Simulation summary

Crystal & Case & Theory & Remark & Reaction energy per H for filling the vacancy from H$_2$ gas (negative = favorable), charge state 0 when empty and 0 when filled, Fermi level at the CBM [eV] & Reaction energy per H for filling the vacancy from H$_2$ gas (negative = favorable), charge state +2 when empty and 0 when filled, Fermi level at the CBM [eV] \\
\hline
V_O(2H) in amorphous InGaZnO$_4$ obtained with a 270 K/ps quench & site mean & DD-PBE0 & a learned potential made the glass; not checked against measurements & 0.13 & -0.32 \\